| compound | system | functional | remark | result |
|---|---|---|---|---|
| antiparallel GaSe-type InS/ZrSe₂ heterobilayer (InS on top) in AbC/AccA stacking | atomic planes listed from the bottom, A/B/C for anions, layers strained to share one in-plane unit cell | rev-vdW-DF2 | not checked against measurements | electrostatic potential of the top vacuum region relative to the bottom one -27.7 mV; interlayer shear mode frequency in the rigid-layer approximation 14.9 cm⁻¹; out-of-plane rigid-layer mode frequency 30.2 cm⁻¹ |
| a single Al adatom on bare MgO(100) | - | transition-state theory on HSE06//r²SCAN+rVV10 with r²SCAN+rVV10's prefactor | the same calculation in r2SCAN+rVV10 missed its lab check on barriers | single-path hopping rate in the most favourable direction at 25 °C 140000 s⁻¹; single-path hopping rate in the most favourable direction at 100 °C 4.4e+06 s⁻¹; single-path hopping rate in the most favourable direction at 250 °C 2.2e+08 s⁻¹; single-path hopping rate in the most favourable direction at 400 °C 2e+09 s⁻¹ |